Calculated properties

According to RPBE//rev-vdW-DF2, the loss of one O atom from adsorbed N₂O to the Rh(111) surface, leaving N₂* and O*, at a CO precoverage of 9.9 per nm² (simulation cell of 1.01 nm² in the surface plane) (remark: the saddle is mainly another motion than the bond's breaking; the reactant is unbound in this method, so this means little) has an activation barrier from the adsorbed reactant of 1.25 eV. According to optB88-vdW//rev-vdW-DF2, the formation of adsorbed 1,3-cyclohexadiene and O* from cyclo[CH(O)CHCH₂CH₂CHCH]* on Ir(100) (chd: 1,3-cyclohexadiene) (remark: the same calculation in rev-vdW-DF2 missed its lab check) has an activation barrier from the adsorbed reactant of 0.92 eV. At the RPBE//rev-vdW-DF2 level, CH₂CC* → CHCC* + H* on η2-CuAl(001) (Al/Cu-terminated, axis convention b < c < a) shows an activation barrier from the adsorbed reactant of 1.16 eV. According to r2SCAN+rVV10//rev-vdW-DF2, formation of cyclo[CH₂CH₂CH₂CHCH]* and H* from cyclo[CH₂CH₂CH₂CH₂CH]* on the Pt(111) facet (remark: the same calculation in rev-vdW-DF2 missed its lab check) has an activation barrier from the adsorbed reactant of 0.44 eV. At the rev-vdW-DF2 level, the reaction Al(CH3)2(Cp)* → Al(CH3)2* + (Cp)* on Al-terminated D023-ZrAl3(110) (remark: this method missed its lab check; the barrier may be far too high, as the path may not begin at the reactant's lowest pose) shows an activation barrier from the adsorbed reactant of 0.41 eV and an energy of the transition state relative to the gas-phase reactant of -1.03 eV. According to RPBE//rev-vdW-DF2, the reaction BH3* → BH2* + H* on Mo(321) precovered with 7.2 Br per nm² (1.11 nm² cell) has an activation barrier from the adsorbed reactant of 0.05 eV, a reverse activation barrier from the separately adsorbed products of 0.56 eV and an energy of the transition state less that on the clean surface, both relative to the gas of 0.62 eV. According to rev-vdW-DF2, CH₂CCH* dissociation into CH₂C* and CH* on the Al/Ru-terminated RuAl(110) surface (remark: this method missed its lab check) has an activation barrier from the adsorbed reactant of 0.94 eV. According to optB88-vdW//rev-vdW-DF2, the reaction Ru(PhEt)* → Ru(cyclo[C(CH2CH2)CHCHCHCHCH])* + H* on Ru(10-15) precovered with 13.3 O per nm² (1.35 nm² cell, PhEt: ethylbenzene) (remark: the same calculation in rev-vdW-DF2 missed its lab check on clean surfaces' barriers; the surface itself rearranges; the search may have missed a lower arrangement of the layer) has an activation barrier from the adsorbed reactant of 2.25 eV. According to optB88-vdW//rev-vdW-DF2, the reaction SiH3CH3* → CH3* + SiH3* on Si-terminated C54-TiSi2(111) precovered with 5.9 I per nm² (1.36 nm² cell) (remark: the same calculation in rev-vdW-DF2 missed its lab check on clean surfaces' barriers; the layer has a lower arrangement that the search missed; DFT didn't follow the whole path) has an activation barrier from the adsorbed reactant of 1.82 eV and an energy of the transition state relative to the gas-phase reactant of 1.38 eV. At the rev-vdW-DF2 level, Al(dmap)I2(ads) → AlI₂(ads) + dmap(ads) on Al-terminated NiAl(100) (dmap: 1-dimethylamino-2-propoxide) (remark: this method missed its lab check; close to its periodic image, so may depend on the cell's size) shows an activation barrier from the adsorbed reactant of 0.70 eV and an energy of the transition state relative to the gas-phase reactant of -2.24 eV. At the optB88-vdW//rev-vdW-DF2 level, CH₃C(CH₂)CH₃(a) → CH₃C(CH₂)CH₂(a) + H(a) on the Al-terminated (101̄1) face of Ni₂Al₃ (remark: the same calculation in rev-vdW-DF2 missed its lab check) shows an activation barrier from the adsorbed reactant of 1.18 eV and an energy of the transition state relative to the gas-phase reactant of -0.37 eV. According to rev-vdW-DF2, the reaction AlH3(N(CH3)3)* → AlH2(N(CH3)3)* + H* on Al-terminated θ-CuAl2(001) precovered with 21.9 Cu per nm² (simulation cell of 1.46 nm² in the surface plane) (remark: this method missed its lab check on clean surfaces' barriers; the surface itself rearranges; the layer rearranges into a lower form than its reference; an adsorbed state may be short-lived; it may split as it lands; the layer has a lower arrangement that the search missed; counts from the reactant's rearranged layer; the layer is metastable) has an activation barrier from the adsorbed reactant of 0.05 eV. According to r2SCAN+rVV10//rev-vdW-DF2, the reaction Ni(CH2CHCH2)(Cp)* → Ni(CH2CHCH2)* + (Cp)* on Ni/Si-terminated NiSi(111) precovered with 1.9 (Cp) per nm² (simulation cell of 1.54 nm² in the surface plane) (remark: the same calculation in rev-vdW-DF2 missed its lab check on clean surfaces' barriers; a lower path may have been missed) has an activation barrier from the adsorbed reactant of 0.91 eV and an energy of the transition state relative to the gas-phase reactant of -1.27 eV. At the optB88-vdW//rev-vdW-DF2 level, the bond-breaking step that turns adsorbed Hf(NH₃)I₄ into adsorbed Hf(NH₂)I₄ plus hydrogen adatom on Hf/N-terminated HfN(100) (remark: the same calculation in rev-vdW-DF2 missed its lab check; a much lower path may exist) shows an activation barrier from the adsorbed reactant of 1.77 eV. According to optB88-vdW//rev-vdW-DF2, the splitting of surface-bound SiIN(C(CH₃)(NCH₃))(CH₃) into surface-bound SiN(C(CH₃)(NCH₃))(CH₃) and one iodine adatom on the CoSi₂(110) face terminated by both cobalt and silicon (remark: the same calculation in rev-vdW-DF2 missed its lab check; the barrier may be too low, as DFT didn't follow the whole path) has an activation barrier from the adsorbed reactant of 0.36 eV. At the optB88-vdW//rev-vdW-DF2 level, CH₃NH₂(a) → CH₃NH(a) + H(a) on the Si-terminated (110) face of Mo₅Si₃ (remark: the same calculation in rev-vdW-DF2 missed its lab check) shows an activation barrier from the adsorbed reactant of 0.84 eV and an energy of the transition state relative to the gas-phase reactant of -0.27 eV. According to optB88-vdW//rev-vdW-DF2, CH₃C(CH₃)OH(a) → CH₃C(CH₂)OH(a) + H(a) on the W(110) facet (remark: the same calculation in rev-vdW-DF2 missed its lab check) has an activation barrier from the adsorbed reactant of 0.58 eV.